| compound | space group | theory | remark | result |
|---|---|---|---|---|
| N4ScUZr2 | No. 10 | r²SCAN | - | total DOS at the Fermi energy calculated with SOC 0.36 per eV per atom |
| ClGaY | No. 164 | r2SCAN+rVV10 | - | cell volume per atom 23.9 Å³ per atom |
| AgCu3Ga4Y2 | No. 115 | r²SCAN | - | density of states at the Fermi level 0.44 per eV per atom |
| AlFeLiMo | No. 216 | r²SCAN | - | ε_1 at 633 nm -6.6; imaginary dielectric function ε_2(633 nm) 37 |
| Fe3NiO12Sr4 | No. 229 | r2SCAN+U | - | cell volume per atom 11.3 Å³ per atom |
| Ce2Rb3S6Y | No. 12 | r2SCAN+rVV10 | - | net magnetic moment μ 0.17 μB per atom |
| CdF6HgNa | No. 7 | r²SCAN | - | average Na Bader charge 0.91 e; average Hg Bader charge 1.61 e; average Cd Bader charge 1.53 e; average F Bader charge -0.68 e |
| Be2CuPd3 | No. 123 | r²SCAN | - | Drude plasma energy ħΩ_p 6.47 eV; RMS Fermi velocity 9.09 ×10⁵ m/s; figure of merit ρ_0λ 11.5 ×10⁻¹⁶ Ω m²; min. plasma freq. 6.38 eV; largest principal value of ω_p 6.65 eV; product of bulk resistivity and mean free path (ρ_0λ) along the optimal axis 9.54 ×10⁻¹⁶ Ω m² |
| CuAuSn2Se4 | Fmm2 | r2SCAN+rVV10 | - | (ρλ)_max (worst transport axis) 48.6 ×10⁻¹⁶ Ω m² |
| KLiPaTe3 | No. 63 | r2SCAN+rVV10 | - | magnitude of the Li quadrupole coupling constant 0.032 MHz; highest ν_NQR(Li) 0.017 MHz |
| Br2CdO2PbSr | No. 8 | r²SCAN | - | bandgap (r2SCAN, SOC not included) 3.26 eV |
| Bi2La4PTe | No. 10 | r2SCAN+rVV10 | - | hyperbolic bandwidth 0.00 eV; average imaginary part of the interband relative permittivity (800–2500 nm) 3.0 |
| In2IrMg4Rh | No. 187 | r²SCAN | - | bare Drude plasma energy 5.28 eV; lowest of the three principal unscreened plasma energies 4.50 eV; lowest volume plasmon energy E_p 12.99 eV; localised surface plasmon Q factor (−ε_1/ε_2) for 633 nm light 0.12; solar absorptivity of the opaque material 37 %; light transmittance τ_v of a 10 nm layer 32 % |
| Ag2HfS3 | Cmce | r²SCAN | - | Bader volume averaged over Ag sites 18.8 Å3; Bader volume averaged over Hf sites 12.4 Å3; Bader volume averaged over S sites 24.0 Å3 |
| FeIr6Ni | No. 123 | r²SCAN | - | net magnetization 0.24 T; degree of spin polarisation at the Fermi energy -22 % |
| Mg4NSb2 | No. 139 | r²SCAN | metallic, and in good metals electrons carry most of the heat | B/G 2.89; longitudinal acoustic velocity 4.75 km/s; S-wave velocity V_S 2.31 km/s; Debye sound velocity v_D 2.60 km/s; characteristic Debye temperature Θ 288 K; theoretical minimum κ_L 0.72 W/mK |